We ran LAK ΔSCF on r²SCAN geometries on an O atom (neighbours Ga at 1.86 Å (which has 5 O), Ga at 1.87 Å (3 O), Zn at 1.95 Å (5 O); 3.23 Å from the defect) at an O vacancy (charge 0; the missing O was bonded to 1 In, 2 Ga and 1 Zn; nearest metals Ga at 1.5 Å, Zn at 1.7 Å, Ga at 2.4 Å, In at 2.5 Å and In at 3.5 Å) in a-InGaZnO4 obtained at a quenching rate of 270 K ps⁻¹ (remark: not checked against measurements; a learned potential made the glass) and found that its O 1s chemical shift in binding energy, referenced to the average of all O sites in the defect-free film is 0.05 eV.